First-principles data

Hf2Si2O5N2 (amorphous), reaction Hf-N + NH3 → Hf-NH2 + H-N of one molecule with one Hf-N bond, molecule in place ahead of cleavage of one typical 2.38 Å bond, between the attacked Hf center with 4 O and 2 N ligands and a leaving N connected to 2 Si and 2 Hf at 94, 96 and 141 degrees to that bond by r2SCAN+rVV10 (remark: a learned potential made the glass) -> distance from the attacked Hf to the leaving N 2.40 Å, distance from the attacked Hf to the molecule's N 2.37 Å, distance from the molecule's N to the transferred H 1.01 Å, distance from the leaving N to the transferred H 2.75 Å
aluminum(III) oxide in R-3c, corundum phase, strained along the (11-20) normal, zero transverse strain by PBEsol (remark: not checked against measurements; in r2SCAN an instability sets in before the peak) -> ideal strength in uniaxial strain (first peak of the true stress) 40.1 GPa, engineering tensile strain at the peak stress 15 %
interstitial H near the interface of nitrided SiO2 on 4H-SiC(11-20), 1.5 Å into the amorphous SiO2 from interface 2, bonded to 1 N at charge +1, bonded to 1 Si at charge -1, Fermi level at the VBM of 4H-SiC, against H2 molecules by HISS (remark: one site in one model; the defect moves or rebonds away from this site; not checked against measurements) -> formation energy (charge 0) 2.13 eV
zero-bias MIM junction of FE Hf0.5Zr0.5O2(001) (Pca2_1) with Mo(110) on both sides, 8 cation planes thick, ordered alloy, bcc Mo strained to fit the film, abrupt single-domain model, polarization counted from cubic fluorite, with 1 O added for each outermost cation at its top interface, polarized away from the top interface by RPBE on r2SCAN+rVV10 geometries (remark: not checked against measurements) -> out-of-plane electric field in the film (negative if it opposes the polarization) -2.8 MV/cm
AlN(0001) with three NH2 and one NH3 per four surface Al atoms, reaction N-H* + Ru(EtCp)2 → N-Ru(EtCp)* + EtCpH (Ru(EtCp)2 = bis(ethylcyclopentadienyl)ruthenium), 1.00 nm² periodic slab, gas held at 10 Pa by transition-state theory on rev-vdW-DF2//r2SCAN+rVV10 (remark: this method missed its lab check on sticking probabilities; a lower path may exist; crowded by its periodic images; the polar slab has an unscreened field) -> Arrhenius activation energy of the reaction from the adsorbed state (250 °C) 3.34 eV, log10 of the rate constant of the reaction from the adsorbed state in s⁻¹ (250 °C) -19.2
an intermediate of the gas-phase ligand exchange Rh(hfac)(CO)2 + AlH3 → RhH(CO)2 + AlH2(hfac), singlet, with both the old and the new bonds; hfac: hexafluoroacetylacetonate by ωB97M-V//ωB97X-D3(BJ) (remark: not checked against measurements) -> enthalpy at 298 K relative to the separated reactants -130.4 kJ/mol
C in Fd-3m, in compression along [111], other stresses relaxed by RPBE (remark: not checked against measurements) -> ideal compressive strength (first peak of the true stress) 497.7 GPa, engineering compressive strain at the peak stress 27.1 %
zirconium(IV) oxide in Pca2_1, Mo substituting for Zr by r2SCAN -> Bader charge of the Mo atom (defect charge +2) 2.87 e, Bader charge of the Mo atom (defect charge +1) 2.62 e, Bader charge of the Mo atom (defect charge 0) 2.33 e, Bader charge of the Mo atom (defect charge -1) 1.96 e, Bader charge of the Mo atom (defect charge -2) 1.64 e, Bader charge of the Mo atom (defect charge -3) 1.27 e
dissociative (e,2e) reaction of gas-phase TiCl2(NH3) leading to neutral TiCl(NH3) and the Cl⁺ ion by PBE0-D3(BJ)//ωB97X-D3(BJ) (remark: not checked against measurements; a ground state's spin is unsure) -> thermochemical threshold energy at 0 K 18.08 eV
zirconium(IV) silicate in I4_1/amd, O vacancy adjacent to the Si vacancy, most stable geometry for each charge state by DD-r2SCAN (remark: not checked against measurements) -> transition level above valence band (-2/-3) 6.44 eV, pressure coefficient of the transition level's height above the valence band (-2/-3) 16 meV/GPa, pressure coefficient of the transition level's depth below the conduction band (-2/-3) 11 meV/GPa
formation of GeH4 and Ge(OH)4 from H2O and Ge(OH)3(GeH3) in aqueous solution, in pure water, 1 M undissociated molecules, continuum solvation only by r2SCAN-D4/SMD//B3LYP-D4 (remark: checked against only a few measurements) -> Gibbs energy of reaction at 25 °C -10.1 kJ/mol
anatase TiO2 with 1 Sc for Ti and 1 P for Ti in 8 formula units, lowest arrangement found, stress-free, space group Cm by PBEsol (remark: not checked against measurements) -> lowest zone-center optical phonon (24-atom cell, no LO-TO splitting) 50 cm-1, highest zone-center optical phonon (24-atom cell, no LO-TO splitting) 887 cm-1
one Pt atom on free-standing monolayer 1H-MoS2 with one S vacancy in the upper face, where it lands from below by r2SCAN+rVV10 -> Bader charge of Pt 0.10 e, Hirshfeld moment of Pt 0.00 μB, net spin moment 0 μB, shortest Pt-S distance 2.26 Å, shortest Pt-Mo distance 2.68 Å
a regular Al-O bond near the interface of amorphous Al2O3 on β-Ga2O3(-201), 1.7 Å into the amorphous Al2O3 from interface 1, total charge 0, reaction: among the atoms of Al-O + H2, a step that breaks Al-O and forms Al-H by r2SCAN (remark: one path at one site in one model; an end point may not be fully relaxed; the path dips below its start; not checked against measurements) -> energy of the initial state relative to the neutral site alone and H2 in the gas 2.35 eV
gas-phase reaction Ge(iPr-fmd)2 → Ge(iPr-fmd) + iPr-fmd, iPr-fmd: N,N'-diisopropylformamidinato by a collision-limit estimate on ωB97M-V//PBE0-D3(BJ) (remark: not checked against measurements) -> log10 of an upper bound on the high-pressure rate constant in s⁻¹ (200 °C) -11.9, log10 of an upper bound on the high-pressure rate constant in s⁻¹ (300 °C) -6.0, log10 of an upper bound on the high-pressure rate constant in s⁻¹ (400 °C) -1.9
aniline adsorbed on α-cristobalite SiO2(101) with 4.9 Si-CH3 per nm², coverage 0.61 per nm², intact by RPA+rSE@PBEsol//r2SCAN+rVV10 (remark: not checked against measurements) -> adsorption energy (negative if bound) -0.51 eV
zinc-blende aluminum monophosphide, Ti in an interstitial position by HSE06 (remark: a lower state may be missing; this method missed its lab check on levels) -> zero phonon line (electron capture at charge +2) 1.38 eV, relaxation energy (electron capture at charge +2) 0.18 eV, mean phonon energy (electron capture at charge +2) 47 meV, lower bound on the Huang Rhys factor (electron capture at charge +2) 3.8, classical barrier to nonradiative capture (electron capture at charge +2) 2.03 eV, emission peak if radiative (electron capture at charge +2) 1.21 eV
the gas-phase reaction ZnCl2 + H2S → ZnCl(SH) + HCl by ωB97M-V//PBE0-D3(BJ) (remark: not checked against measurements) -> reaction enthalpy at 298 K 30.8 kJ/mol, Gibbs energy of reaction at 298 K and 1 bar 28 kJ/mol, Gibbs energy of reaction at 500 K and 1 bar 25 kJ/mol, Gibbs energy of reaction at 700 K and 1 bar 23 kJ/mol
amorphous oxide with a metal composition of In:Ga:Zn = 2:2:1, O atom (bonded to 1 In, 2 Ga and 1 Zn; 2.42 Å from the defect) at interstitial H (charge -1; as H on metal; nearest metals Ga at 1.7 Å, Zn at 1.7 Å, In at 3.0 Å, Ga at 3.0 Å and In at 3.2 Å) by HSE06 on r2SCAN geometries (remark: such values missed their lab check; a learned potential made the glass; usually not the lowest form at this charge; includes a lasting rearrangement of the glass; the sign means little, as η is near 1) -> quadrupole coupling C_Q of ¹⁷O 3.00 MHz
wurtzite-type AlN(0001) capacitor with Ti-terminated TiC(111) electrodes at zero bias, monodomain ferroelectric 8 cation layers thick, rocksalt-structured TiC strained to be commensurate with it, sharp interfaces by LDA on r2SCAN+rVV10 geometries (remark: not checked against measurements) -> out-of-plane electric field in the film (negative if it opposes the polarization) 4.0 MV/cm
clean GaN(0001)-2×2 with Ga adatoms, band of the bend of GaH bonded to three N (mixed with the wag of H bonded to two Ga; 2 modes per cell) at the reacting site after the step H2(g) → H* + H* (at an adatom and the nearest rest atom (bare Ga and bare Ga)), 1.0 nm² cell by rev-vdW-DF2 (remark: not checked against measurements; the product may have lower forms; less sure, as it couples to atoms that were held) -> infrared intensity (per cell, field normal to the surface) 0.0 km/mol
near-interface Si dangling bond with two Si and one Ge back-bonds at SiO2 on Si-strained Si0.75Ge0.25(110), depth in Si0.75Ge0.25 = 0.9 Å, relative to interface 2 by TASK (remark: one site in one model; the same calculation in HSE06 failed its lab check on Si and SiC) -> transition level above valence band of Si0.75Ge0.25 (0/-1) 0.78 eV
oxygen interstitial (O_i) in amorphous In-Zn oxide with In:Zn = 2:1, peroxo site (q = 0 geometry), O(1)–In 2.11/2.23 Å, O(2)–Zn 1.97 Å, O(2)–In 2.20 Å by DD-PBE0 (remark: a learned potential made the glass; not checked against measurements, and a related check on crystals missed; a single hole may be bound too weakly; one site in one model) -> transition level below conduction band (0/-1) 0.26 eV, transition level below conduction band (-1/-2) 1.03 eV, transition level above valence band (0/-1) 2.36 eV, transition level above valence band (-1/-2) 1.59 eV
the aqueous cleavage of the Si-N bond of Si(NH2)F2-NHSiH3 (a cluster model of silicon nitride) by water, 3 further explicit waters, in pure water, associative path by ωB97M-V/C-PCM//B3LYP-D4 (remark: this method missed its lab check; probably overstates the barrier, as another protonated group would leave first; another path, with a much lower barrier, may be taken instead; ωB97M-V's Si-N barriers are far below those from measured etch rates) -> Gibbs energy barrier at 25 °C (largest rise from the reactants or any minimum reached first) 58.7 kJ/mol, log10 of the Eyring rate per bond in s⁻¹ (25 °C, in pure water) 2.5
elemental rhodium in Fm-3m, freestanding (100) thin film (t = 0.76 nm), slab of 4 atomic layers, ordered Cl adlayer (6.9 atoms/nm²) on the top surface, 300 K, transport along [001] by r2SCAN (remark: not checked against measurements; for the clean film: magnetic here, unlike the bulk, perhaps spuriously; for the clean film: functionals differ widely on its moments) -> ratio to the clean film's ballistic conductance (along the same crystal direction) 0.862
dissociative ionization of gas-phase MoO2Cl(NH2) by electron impact to give MoO2(NH2)⁺ + Cl + 2e⁻ by PBE0-D3(BJ)//ωB97X-D3(BJ) (remark: not checked against measurements) -> thermochemical threshold energy at 0 K 12.81 eV
bare Mo(110), ordered monolayer of the alcohol C12H26O (R-OH → RO* + ½ H2, R = dodecyl), 3.58 molecules per nm², 1 per cell by optB88-vdW on rev-vdW-DF2 geometries (remark: this kind of calculation missed its lab check; such changes were mostly too negative; noisy by about 0.05 eV) -> change in work function on coating -1.64 eV
amorphous oxide with a metal composition of In:Ga:Zn = 3:1:2, O atom (neighbours Ga at 1.84 Å (which has 5 O), In at 2.07 Å (4 O), In at 2.15 Å (6 O); 3.86 Å from the defect) at interstitial H (charge -1; as H on metal; nearest metals Zn at 1.7 Å, In at 1.9 Å, In at 2.8 Å, Zn at 3.0 Å and Zn at 3.2 Å) by HSE06 on r2SCAN geometries (remark: such values missed their lab check; a learned potential made the glass; usually not the lowest form at this charge; includes a lasting rearrangement of the glass) -> quadrupole coupling C_Q of ¹⁷O 5.11 MHz, field-gradient asymmetry η 0.27
layered hexagonal Al0.75Sc0.25N doped with 4.17 cat% B, held flat, zero stress, one Al34Sc12B2N48 special quasirandom structure (SQS) by LDA (remark: not checked against measurements) -> lattice constant a 3.333 Å, lattice constant c 4.253 Å
clean (111) surface of copper, reaction Hf(NMe2)4 → Hf(NMe2)3* + NMe2* (Hf(NMe2)4 = tetrakis(dimethylamido)hafnium) at a full inhibitor layer of (dimethylamino)dimethyl(octyl)silane (bound by SiMe2(nOct)(NMe2) → SiC12H28N* + ½ H2; 1.3 per nm²), 1.48 nm² surface unit cell by r2SCAN+rVV10 (remark: not checked against measurements; the inhibitors move aside, over an unknown barrier) -> reaction energy (from the separated reactants to the adsorbed products) 0.36 eV
an interstitial O2 molecule in amorphous In-Ga-Zn oxide (In:Ga:Zn = 5:1:6), at a site beside a void where it rests at charge 0 as a triplet O2 molecule, with O bonded to no metal, and O bonded to no metal by r2SCAN (remark: a learned potential made the glass; not checked against measurements, and a related check on crystals missed; one site in one model) -> transition level below conduction band (0/-1) 0.44 eV
the reaction Al(CH3)2F* → Al(CH3)F* + CH3* on Al-terminated γ-TiAl(110) by harmonic transition-state theory on rev-vdW-DF2 (remark: this method missed its lab check on barriers) -> log10 of the forward rate constant in s⁻¹ (200 °C) 12.0, log10 of the forward rate constant in s⁻¹ (300 °C) 12.2, log10 of the forward rate constant in s⁻¹ (400 °C) 12.3, log10 of the backward rate constant in s⁻¹ (300 °C, per site at unit coverages) 10.9, log10 of the reaction probability per collision from the gas (300 °C) 0.0